First-principles data

| Formula | Symmetry | Case | Method | Remark | Surface energy [J m⁻²] |
|---|---|---|---|---|---|
| (001)-oriented triclinic Mg₂TiNbO₅N surface | P-1 | - | r2SCAN | - | 1.13 |
| (010)-oriented monoclinic Hf₃Ta₂InGaSi surface | P2₁/m | - | r2SCAN | - | 2.26 |
| (111)-oriented tetragonal copper manganese arsenide surface | - | - | r2SCAN | - | 0.66 |
| (10-11)-oriented hexagonal Sc₂Zr₃S₅ surface | P-6m2 | - | r²SCAN+rVV10 | - | 1.63 |
| (211)-oriented orthorhombic ScFe₄Si₂ surface | Pnnm | - | r2SCAN | - | 2.12 |
| As4Te4 | P21/c | (12-1) surface | r²SCAN+rVV10 | - | 0.26 |
| (130)-oriented orthorhombic MgVSiO₄ surface | Imma | - | r²SCAN+U | may be polar | 1.58 |
| (110)-oriented cubic Ca₂₁Bi₈Br₁₈ surface | Fm-3m | - | r2SCAN | - | 0.44 |